{"compound": "a-SiO2/largely crystalline HfO2 with a mixed AlO_x–LuO_x layer (50% Al, 50% Lu)", "method": "DFT (r2SCAN)", "remark": "a learned potential made the glass", "threshold shift [V]": -0.135, "added thickness [Å]": 2.160, "energy per cation from its crystalline oxide [eV]": 0.262}
{"compound": "TaN(10-10) [P-6m2] deposited on Ga2Te5(121)", "method": "r²SCAN+rVV10", "shortest distance across [Å]": 2.02, "interface dipole [eV]": 0.01}